Simulation summary

Crystal & Space group & Case & Theory & Remark & Principal ¹⁷⁷Hf hyperfine value (smallest in size) [MHz] & Principal ¹⁷⁷Hf hyperfine value (middle in size) [MHz] & Principal ¹⁷⁷Hf hyperfine value (largest in size) [MHz] \\
\hline
monoclinic HfO2 & P21/c & Ti on Hf's site next to Zr on Hf's site, charge -2, spin 1, about C1 symmetry, nucleus: Hf with 7 O at 2.05 to 2.25 Å, 4.02 Å from the atom with the most spin & HSE06 & hardly checked against measurements for such a metal; the isotropic part lacks core polarization & 2.00 & 2.04 & 2.57 \\
HfZrO₄ & Pc & titanium–aluminum defect pair (Ti_Hf–Al_Zr), polar orthorhombic phase, Hf and Zr in alternate (001) planes, charge -2, spin 1/2, about C1 symmetry, nucleus: Hf with 7 O at 2.02 to 2.31 Å, 3.78 Å from the atom with the most spin & HSE06 & hardly checked against measurements for such a metal; the isotropic part lacks core polarization & 2.50 & 2.61 & 3.35 \\